{"compound": "Ti5NiSb2", "space_group": "I4/mcm", "system": "(110) surface", "method": "r²SCAN", "surface energy [J/m²]": 1.43}
{"compound": "monoclinic Ga2O3", "system": "(100) face", "method": "r²SCAN", "surface energy [J/m²]": 0.67}
{"compound": "Ca2SmMg4Ge4", "space_group": "No. 71", "system": "(110) face", "method": "r²SCAN", "surface energy [J/m²]": 0.88}
{"compound": "Sc3ZnO", "space_group": "Pm-3m", "system": "(211) surface", "method": "r²SCAN", "surface energy [J/m²]": 1.67}
{"compound": "RhIn2", "space_group": "No. 70", "system": "(111) face", "method": "r²SCAN", "surface energy [J/m²]": 0.92}
{"compound": "BaZnBiSb", "space_group": "No. 139", "system": "(118) face", "method": "r²SCAN+rVV10", "surface energy [J/m²]": 0.65}
{"compound": "Zr5Ir3Si", "space_group": "No. 193", "system": "(10-10) face", "method": "r²SCAN", "surface energy [J/m²]": 1.71}
{"compound": "CsZr2Ga2Te2", "space_group": "I4/mmm", "system": "(001) surface", "method": "r²SCAN+rVV10", "surface energy [J/m²]": 0.36}
{"compound": "NiAs-type ScTe", "system": "(10-12) face", "method": "GGA-PBE", "surface energy [J/m²]": 0.64}
{"compound": "Th3Sn", "space_group": "No. 221", "system": "(211) face", "method": "GGA-PBE", "surface energy [J/m²]": 1.15}
{"compound": "SrCu2", "space_group": "P6/mmm", "system": "(0001) surface", "method": "GGA-PBE", "surface energy [J/m²]": 0.82}
{"compound": "Na2Ti2As2H", "space_group": "I4/mmm", "system": "(001) surface", "method": "r²SCAN+rVV10", "surface energy [J/m²]": 0.38}
{"compound": "CaThGe3", "space_group": "Cmcm", "system": "(010) surface", "method": "r²SCAN", "surface energy [J/m²]": 0.50}
{"compound": "SrBeSi", "space_group": "P63/mmc", "system": "(10-11) surface", "method": "r²SCAN", "surface energy [J/m²]": 1.08}
{"compound": "Mo2Au6AlC", "space_group": "No. 25", "system": "(010) face, differently terminated", "method": "r²SCAN", "surface energy [J/m²]": 0.84}
{"compound": "BaAg2", "space_group": "No. 191", "system": "(0001) face", "method": "r²SCAN", "surface energy [J/m²]": 0.69}